Computed values

PBEsol on r2SCAN geometries gives Ru on Hf's site in amorphous Hf41Si11N48 (mean over sites) (remark: not checked against measurements; a learned potential made the glass; some hops don't start from their lowest state; sites were chosen for an easy hop of the host's atom) an energy gained on bringing a Hf vacancy from far away to a neighbouring site of -0.58 eV.
RPBE on r2SCAN geometries predicts that Si_Hf in a-Hf41Si11N48 (averaged over sites) (remark: not checked against measurements; a learned potential made the glass; some hops don't start from their lowest state; only 2 sites gave a value; sites were chosen for an easy hop of the host's atom) has an energy gained on bringing a Hf vacancy from far away to a neighbouring site of -0.08 eV and an activation energy of the vacancy hop relative to that of Hf itself (difference in barriers minus vacancy binding) of -0.75 eV.